DFT results

monoclinic Li2Ga2SeS3 [C2, No. 5] was studied in r2SCAN, where its effective mass of electrons equals 0.35 mₑ.

monoclinic cesium rubidium gold fluoride CsRbAuF6 [Cm, No. 8] was studied in PET-MAD-S 1.6 (machine-learned potential), where its bulk modulus K equals 26 GPa.

Within LDA, Al2ZrO5 [Cmcm] (+1% biaxial strain in the (001) plane) is found to have a theoretical minimum direct energy gap of 4.814 eV.

monoclinic aluminum selenide Al2Se5 [C2/m, No. 12] (-2% [010] uniaxial strain) was studied in HSE06+D3(BJ) (remark: without LO-TO splitting), where its maximum zone-center phonon frequency (no LO-TO splitting) equals 474 1/cm.

trigonal strontium lanthanum gold phosphide SrLaAu2P2 [P-3m1, No. 164] (-3.6% [11-20] uniaxial strain) was studied in HSE12s, where its density of states N(E) averaged over approximately EF ± 0.2 eV equals 0.308 states/eV per atom, its strain-induced change in total energy equals 13.36 meV/atom and its uniaxial stress σ (positive in tension) equals -5.157 GPa.

half-Heusler LiCdP [F-43m] was studied in PBEsol, where its bulk modulus K equals 60 GPa.

Within LDA, Te2P2S [R-3m] (on the lattice of Te2As2S) is found to have a theoretical minimum direct energy gap of 0.577 eV.

tetragonal SnSiGe2 [P-4m2, No. 115] (-2.25% biaxial (001) strain at constant perpendicular cell length) was studied in r2SCAN, where its strain-induced change in total energy equals 13.54 meV/atom and its average in-plane stress (tensile positive) equals -3.929 GPa.

Within PBEsol, rhombohedral ZnAlAsS [R3m, No. 160] is found to have a hole effective mass (harmonic mean over directions) of 0.268 mₑ, a Voigt–Reuss–Hill shear modulus of 36.88 GPa, an aggregate Young's modulus Y (VRH) of 94.58 GPa, a second-order elastic constant C11 of 128.7 GPa and a second-order elastic constant C12 of 46.94 GPa.

Within r2SCAN+D3(BJ), triclinic Al4Se4BrClI2 [P1, No. 1] (same cell size and shape as Al4Te4BrClI2) is found to have a softest optical mode frequency at q = 0 (negative if unstable) of 23.32 1/cm.

tetragonal intermetallic Ru2Al3 [I4/mmm, No. 139] was studied in HSEsol, where its theoretical energy band gap equals 0.0 eV.

orthorhombic barium strontium tin germanide BaSr3SnGe3 [Pmm2, No. 25] was studied in r2SCAN+SOC, where its V/N equals 32 Å3/atom.

Within LDA, trigonal Ir4SO3Cl4 [P3m1, No. 156] (remark: doubtful: it relaxed to a cell whose proportions differ from the given one's by over 8%) is found to have a hole effective mass (harmonic mean over directions) of 1.309 mₑ and a mixing energy relative to IrSCl and IrOCl in the P3m1 structure of 17.30 meV/atom.

rhombohedral In6GaPAs6 [R3m, No. 160] was studied in PBEsol, where its V/N equals 27 Å3/atom.

monoclinic TaNb3P2N2 [Cm, No. 8] was studied in r2SCAN+rVV10, where its V/N equals 13 Å3/atom.

Within OFR2, rhombohedral magnesium scandium aluminum oxide Mg2ScAl3O8 [R-3m, No. 166] is found to have a V/N of 10 Å3/atom.

hexagonal intermetallic Hf2TiMnAl3 [P6mm, No. 183] (+2% [11-20] uniaxial strain) was studied in HSE06 (remark: doubtful), where its density of states N(E) averaged over approximately EF ± 0.2 eV equals 0.268 states/eV per atom, its spin polarisation in the vicinity of the Fermi level equals 43.34 % and its maximum spin magnetic moment on a single atom equals 3.873 Bohr magnetons.

CaLaCoNi [Amm2] was studied in HSE06, where its theoretical energy band gap equals 0.0 eV.

monoclinic copper silver sulfide CuAgS [C2/m, No. 12] was studied in rVV10 (remark: doubtful: the cell and its end members may not have kept one structure), where its mixing energy relative to Cu2S and Ag2S in the C2/m structure equals 9.623 meV/atom.

rhombohedral Cd2Sn2S3Se [R3m, No. 160] was studied in PET-OMAD-S (machine-learned potential), where its softest optical mode frequency at q = 0 (negative if unstable) equals 51.48 1/cm.

orthorhombic intermetallic MgAgAl [Cmcm, No. 63] (same cell size and shape as MgCuAl) was studied in LDA, where its density of states N(E) averaged over approximately EF ± 0.2 eV equals 0.279 states/eV per atom.

Within rMS-RPBEl, tetragonal rubidium potassium gold phosphide RbKAu4P2 [I-4, No. 82] (remark: doubtful: it relaxed to a cell whose proportions differ from the given one's by over 8%) is found to have a theoretical energy band gap of 1.4 eV.

NiAuIn2 [P-3m1] was studied in PBEsol, where its formation energy per atom equals -0.2 eV atom⁻¹.

monoclinic Mg2Zn3S3Se2 [Cm, No. 8] was studied in MACE-MPA-0 (machine-learned potential), where its highest Gamma-point phonon wavenumber of the calculated cell equals 329.6 1/cm and its mixing energy relative to Zn5S3Se2 and Mg5S3Se2 in the Cm structure equals 23.94 meV/atom.